Simulation summary

TPSS run on TiSc₂MgO in P4/mmm, at the lattice parameters of MgSc₂ZrO finished: density of states N(E) averaged over approximately E_F ± 0.2 eV = 0.792 states/eV per atom
rev-vdW-DF2 run on Pb2TeSe6 in C2/m finished: density of states N(E) averaged over approximately E_F ± 0.2 eV = 0.282 states/eV per atom
PBEsol run on GaB4AsSb4 in Cm finished: density of states N(E) averaged over approximately E_F ± 0.2 eV = 0.049 states/eV per atom
HSE12s run on NiSrO₃ in Pm3̄m finished: density of states N(E) averaged over approximately E_F ± 0.2 eV = 0.217 states/eV per atom
HSE06 run on Al₄Fe₃Mn₂ in P3̄m1, under 12 GPa (remark: doubtful) finished: density of states N(E) averaged over approximately E_F ± 0.2 eV = 0.202 states/eV per atom, spin polarisation in the vicinity of the Fermi level = 15.95 %, maximum spin magnetic moment on a single atom = 3.358 μ_B
r2SCAN run on Rh₃IrCaSr in R3m, biaxial ε_∥ = +3%, (112̄0) plane finished: density of states N(E) averaged over approximately E_F ± 0.2 eV = 1.027 states/eV per atom, E_strained − E_unstrained = 20.92 meV atom⁻¹, average in-plane stress (σ_xx + σ_yy)/2 (tensile > 0) = 5.601 GPa
LDA+SOC run on body-centered cubic Nb, under +1.8% shear between [110] and [001] finished: density of states N(E) averaged over approximately E_F ± 0.2 eV = 1.586 states/eV per atom, average Fermi velocity = 5.405 10⁵ m/s
rev-vdW-DF2 run on Ga₂B₂N₃P in R3m finished: density of states N(E) averaged over approximately E_F ± 0.2 eV = 0.167 states/eV per atom
PBEsol+SOC run on LuNiGa5 in P4/mmm finished: density of states N(E) averaged over approximately E_F ± 0.2 eV = 0.369 states/eV per atom
SG4 run on In₂Au₆Ge in C2/m finished: density of states N(E) averaged over approximately E_F ± 0.2 eV = 0.327 states/eV per atom
N12 run on Co₂Zr₃Sc₂ in C2/m, under 6 GPa finished: density of states N(E) averaged over approximately E_F ± 0.2 eV = 1.163 states/eV per atom
r2SCAN run on W₇Ti₂ in P3̄m1 finished: density of states N(E) averaged over approximately E_F ± 0.2 eV = 0.726 states/eV per atom